Simulation summary

Q: What does DFT (r2SCAN) give for cubic CrMnRhGa (#216)?
A: The CIE L* is 74, the a* (CIELAB colour) is 2, the CIELAB b* (+ yellow, − blue) is 8 and the chroma in the CIE L*a*b* colour space is 8.

Q: What does DFT (r2SCAN) give for monoclinic Y3CuZn3 (#12)?
A: The CIE L* is 80, the a* (CIELAB colour) is 0.00, the CIELAB b* (+ yellow, − blue) is 10 and the chroma in the CIE L*a*b* colour space is 10.

Q: What does DFT (r2SCAN) give for orthorhombic Pd3Pt3Sn2 (#47)?
A: The CIE L* is 84, the a* (CIELAB colour) is 1, the CIELAB b* (+ yellow, − blue) is 2 and the chroma in the CIE L*a*b* colour space is 2.

Q: What does DFT (r2SCAN) give for tetragonal Mn3Pt (#139)?
A: The CIE L* is 75, the a* (CIELAB colour) is -1, the CIELAB b* (+ yellow, − blue) is 0.00 and the chroma in the CIE L*a*b* colour space is 1.

Task: estimate the DFT (r2SCAN) result for hexagonal Hf5CuSb3 (#193).
Answer: CIE L* 77, a* (CIELAB colour) -3, CIELAB b* (+ yellow, − blue) 5 and chroma in the CIE L*a*b* colour space 6

Task: estimate the DFT (r2SCAN) result for orthorhombic Pd2ZrGe (#63).
Answer: CIE L* 78, a* (CIELAB colour) -3, CIELAB b* (+ yellow, − blue) 4 and chroma in the CIE L*a*b* colour space 5

Task: estimate the DFT (r2SCAN) result for orthorhombic Ba3CuAu3 (#44).
Answer: CIE L* 75, a* (CIELAB colour) -5, CIELAB b* (+ yellow, − blue) 8 and chroma in the CIE L*a*b* colour space 10

Q: What does DFT (r2SCAN) give for tetragonal GaAl8 (#139)?
A: The CIE L* is 96, the a* (CIELAB colour) is -1, the CIELAB b* (+ yellow, − blue) is -1 and the chroma in the CIE L*a*b* colour space is 1.

Task: estimate the DFT (r2SCAN) result for rhombohedral Hf2Cu2Be15 (#166).
Answer: CIE L* 76, a* (CIELAB colour) 4, CIELAB b* (+ yellow, − blue) 2 and chroma in the CIE L*a*b* colour space 5

Q: What does DFT (r2SCAN) give for rhombohedral Sc2SbS (#166)?
A: The CIE L* is 69, the a* (CIELAB colour) is -2, the CIELAB b* (+ yellow, − blue) is -2 and the chroma in the CIE L*a*b* colour space is 3.

Task: estimate the r²SCAN+rVV10 result for monoclinic BaBi2 (#12).
Answer: CIE L* 74, a* (CIELAB colour) -1, CIELAB b* (+ yellow, − blue) 2 and chroma in the CIE L*a*b* colour space 2

Q: What does DFT (r2SCAN) give for tetragonal Pd9Au2Bi (#123)?
A: The CIE L* is 83, the a* (CIELAB colour) is 0.00, the CIELAB b* (+ yellow, − blue) is 4 and the chroma in the CIE L*a*b* colour space is 4.

Task: estimate the DFT (r2SCAN) result for BaAuAl (P213).
Answer: CIE L* 77, a* (CIELAB colour) -2, CIELAB b* (+ yellow, − blue) -1 and chroma in the CIE L*a*b* colour space 2

Task: estimate the DFT (r2SCAN) result for orthorhombic Ca3Ga8 (#71).
Answer: CIE L* 80, a* (CIELAB colour) 1, CIELAB b* (+ yellow, − blue) 1 and chroma in the CIE L*a*b* colour space 1

Q: What does DFT (r2SCAN) give for rhombohedral LaNi4As2 (#166)?
A: The CIE L* is 74, the a* (CIELAB colour) is -1, the CIELAB b* (+ yellow, − blue) is 2 and the chroma in the CIE L*a*b* colour space is 3.

Task: estimate the r²SCAN+rVV10 result for rhombohedral Sn2TeSe (#160).
Answer: CIE L* 77, a* (CIELAB colour) 1, CIELAB b* (+ yellow, − blue) 1 and chroma in the CIE L*a*b* colour space 2